Simulation summary

We ran r2SCAN and HSE06 on Cu₃CdTi₄O₁₂ (copper cadmium titanium oxide) (Im3̄) and found that its ε∞ is 6.01, its ionic dielectric constant is 225, its index of refraction is 2.45, its birefringence δ is 0.000, its below-gap reflectance is 0.177 and its clamped-ion polarisability is 30.1 Å³ per formula unit. When In₂STe₂ (Imm2) (T = 300 K) is calculated with r2SCAN+rVV10, the median mean free path of heat-carrying phonons is 31 nm, the median group velocity of heat-carrying phonons is 1.4 km/s and the κ-weighted median phonon relaxation time is 20 ps. When p-type carriers in double perovskite Cl₆Cs₂ErNa is calculated with r2SCAN+SOC, the thermoelectric power (TEP) at 600 K with doping of 1e+18 per cubic centimetre is 795 μV K⁻¹, the thermoelectric power (TEP) at 600 K with doping of 1e+19 per cubic centimetre is 596 μV K⁻¹, the thermoelectric power (TEP) at 600 K with doping of 1e+20 per cubic centimetre is 398 μV K⁻¹ and the thermoelectric power (TEP) at 600 K with doping of 1e+21 per cubic centimetre is 200 μV K⁻¹. When kesterite Ag₂Se₄SiZn (T = 300 K) is calculated with r2SCAN, the κ_lat is 0.56 W/(m K), the lattice thermal conductivity κ_pure of isotopically pure material is 0.56 W/(m K), the κ_lat (grain size 100 nm) is 0.50 W/(m K), the lattice heat diffusivity is 0.35 mm²/s, the volumetric heat capacity at constant volume is 1.61 MJ/(m³ K) and the anharmonic phonon linewidth as a percentage of phonon frequency (weighted by heat capacity) is 5.4. We ran HSE06+SOC on p-type carriers in Ca₂HfSnO₆ (calcium hafnium tin oxide) (P2₁/c) and found that its thermoelectric power (TEP) at 300 K with doping of 1e+18 per cubic centimetre is 779 μV K⁻¹, its thermoelectric power (TEP) at 300 K with doping of 1e+19 per cubic centimetre is 581 μV K⁻¹, its thermoelectric power (TEP) at 300 K with doping of 1e+20 per cubic centimetre is 384 μV K⁻¹ and its thermoelectric power (TEP) at 300 K with doping of 1e+21 per cubic centimetre is 198 μV K⁻¹. We ran r2SCAN on Sr₂ScAlO₅ (strontium scandium aluminum oxide) (Ima2) (T = 300 K) and found that its a-axis phonon thermal conductivity κph is 2.3 W/(m K), its κph ∥ b is 2.6 W/(m K) and its lattice thermal conductivity along [001] is 3.6 W/(m K). When electrons as charge carriers in Ag₂Sc₂ZrS₆ (silver scandium zirconium sulfide) (P3̄1m) is calculated with r2SCAN+SOC (remark: The undoped crystal's own electrons and holes change the coefficient by 10 μV/K or more up to 10¹⁸ per cm³ at 900 K, and the second set's often at heavier doping and lower temperature too. Those values hang on the gap, and on giving electrons and holes the same relaxation time. r2SCAN usually makes a gap too narrow. HSE06 gives these bands a gap of 1.69 eV), the thermoelectric power (TEP) at 300 K with doping of 1e+18 per cubic centimetre is -550 μV K⁻¹, the thermoelectric power (TEP) at 300 K with doping of 1e+19 per cubic centimetre is -354 μV K⁻¹, the thermoelectric power (TEP) at 300 K with doping of 1e+20 per cubic centimetre is -172 μV K⁻¹ and the thermoelectric power (TEP) at 300 K with doping of 1e+21 per cubic centimetre is -52 μV K⁻¹. We ran r2SCAN on K2Cd2O3 (P21/c) (at 300 K) and found that its single-grain lattice thermal conductivity κl (a axis, 100 nm grain) is 1.1 W/(m K), its b-axis κph within one 100 nm crystallite is 0.88 W/(m K) and its c-axis lattice thermal conductivity of a single 100 nm grain is 0.86 W/(m K).